A neutral vacant ruthenium site (Va_Ru) in CeRu2P2 (I4/mmm) (25-atom simulation cell, with respect to the elemental phases) was studied in DFT (LDA) (remark: doubtful: it includes the strain energy of another functional's geometry), where its energy of formation equals 1.60 eV.

Within DFT (LDA), a neutral Mo vacancy (site 6 of 7) in WMo7N4 (Pmm2) (24-atom cell, from the pure elements) (remark: doubtful: it includes the strain energy of another functional's geometry) is found to have an energy of formation of 2.34 eV.

Within DFT-PBEsol, a neutral vacant iridium site (Va_Ir) in Ti2FeIr (Fm-3m) (32-atom simulation cell, with respect to the elemental phases) is found to have an energy of formation of 2.47 eV.

Within r2SCAN+rVV10, a neutral vacant cobalt site (Va_Co) (14-fold site) in Ti2Co4Al3 (P-3m1) (36-atom simulation cell, with respect to the elemental phases) (remark: doubtful: the cell's symmetry or starting geometry may have kept it from a lower structure) is found to have an energy of formation of 2.11 eV.